DFT results

formula, space group, case, theory, remark, result
InGaPSb, Pmm2, "(100) surface, 18.9 Å film", DFT-HSE06, -, CBM depth below vacuum 3.93 eV
TlNbOF4, C2, "Ge substituting for Nb, 1 in 4", DFT-HSE06, -, theoretical energy gap between occupied and unoccupied states 2.576 eV; total magnetic moment per cell 1 μB; maximum spin magnetic moment on a single atom 0.762 μB
Sr5Ga2, C2/c, "(001) surface, 12.1 Å film", DFT (LDA), doubtful: it includes the strain energy of another functional's geometry, surface energy γ 0.76 J/m2
La3Pt4, R-3, "Y_La center, 1-in-12 replacement", DFT-r2SCAN, -, energy of substitution -0.07 eV
US2O9, P-1, -, DFT-PBEsol, -, E_f -1.90 eV/atom
LiFeTi2O6, R3, -, DFT-PBEsol, not the ground state, theoretical E_gap 0.76 eV
CaY2Te3, Immm, -, PET-MAD-S 1.6 (machine-learned potential), -, bulk modulus 51 GPa
ZrCo5, F-43m, "Cu_Co center (16-fold site), 1-in-20 replacement", DFT-PBEsol, -, energy of substitution 0.00 eV